When a Cl atom occupying an O lattice site (next to 2 Y) in BaY2O4 (barium yttrium oxide) (space group Cmcm, orthorhombic) (site fraction 1/16) is calculated with SevenNet-0 (machine-learned potential), the substitutional energy is 2.00 eV. When Se substituting for Sb (site 1 of 3) in Al6P2AsSb3 (space group P3m1) (1 in 12) is calculated with r²SCAN (remark: doubtful), the substitutional energy is -0.45 eV. When a Sn atom occupying a Ga lattice site (site 4 of 6) in Ga6N3As2Sb (space group Cm, monoclinic) (site fraction 1/18) is calculated with HSE06 (remark: doubtful: it includes the strain energy of another functional's geometry), the substitutional energy is 0.40 eV. When a Ni atom occupying a Pd lattice site in Al4Pd4Ca3 (space group I-42m, tetragonal) (site fraction 1/12) is calculated with HSE06, the substitutional energy is 1.25 eV. We ran r²SCAN on a Br atom occupying a Se lattice site (site 1 of 2) in Y8Ge3TeSe4 (space group R-3m, rhombohedral) (site fraction 1/8) and found that its substitutional energy is 1.75 eV. When a Si atom occupying a Ga lattice site (site 5 of 5) in Al2Ga5ScN8 (space group Cm, monoclinic) (site fraction 1/10) is calculated with mBEEF (remark: doubtful: it includes the strain energy of another functional's geometry), the substitutional energy is 0.80 eV. When Zn substituting for Cu (site 2 of 3) in Co2NiCu3Al6 (space group Cm) (1 in 9) is calculated with r²SCAN (remark: doubtful), the substitutional energy is 0.75 eV. When C substituting for N (next to 3 Hf and 3 Mo) in HfZr2MoN4 (space group P3m1) (1 in 16) is calculated with HSE06, the substitutional energy is 0.36 eV. When Mn substituting for Ge in Fe13Ge3 (space group Pm-3m) (1 in 6) is calculated with PBEsol, the substitutional energy is 0.85 eV. When a Pt atom occupying a Pd lattice site (site 2 of 3) in In2Cu3Pd3 (space group Pmmm, orthorhombic) (site fraction 1/12) is calculated with r2SCAN+SOC (remark: doubtful: it includes the strain energy of another functional's geometry), the substitutional energy is -0.06 eV. When a Li atom occupying an Ag lattice site (site 3 of 3) in Cu2Ag5 (space group I4/mmm, tetragonal) (site fraction 1/25) is calculated with optPBE-vdW (remark: doubtful: it includes the strain energy of another functional's geometry), the substitutional energy is -0.60 eV. When Cd substituting for Ga in CaAg2Ga2 (space group I4/mmm) (1 in 18) is calculated with PBEsol, the substitutional energy is 0.55 eV. When Sb substituting for Ge in Mg2YCu2Ge2 (space group R-3m) (1 in 8) is calculated with HSE06 (remark: doubtful: it includes the strain energy of another functional's geometry), the substitutional energy is 0.39 eV. We ran PET-OMAD-S (machine-learned potential) on a Zn atom occupying a Ga lattice site in GaIr3Y2 (space group R-3m, rhombohedral) (site fraction 1/4) and found that its substitutional energy is 0.75 eV. When an As atom occupying a S lattice site (next to 3 Bi) in Bi3SbS3Te3 (space group Cm, monoclinic) (site fraction 1/9) is calculated with rVV10 (remark: doubtful), the substitutional energy is 1.19 eV. We ran HSE06 on Ni substituting for Mg (11-fold site) in Mg9Si5 (space group P63/m) (1 in 18) and found that its substitutional energy is 1.01 eV.